When TaVCr (Imma) is calculated with r2SCAN, the permittivity at 633 nm (ε1) is 7.2 and the permittivity at 633 nm (ε2) is 44. We ran r2SCAN on Ni3Ge2 (Pmma, no. 51) and found that its permittivity at 633 nm (ε1) is -5.0 and its permittivity at 633 nm (ε2) is 15. When Sc5Ni4In (P4/mmm, no. 123) is calculated with r2SCAN, the permittivity at 633 nm (ε1) is 1.3 and the permittivity at 633 nm (ε2) is 8.4. When Hf2AsP (R3m) is calculated with r2SCAN, the permittivity at 633 nm (ε1) is 7.7 and the permittivity at 633 nm (ε2) is 20.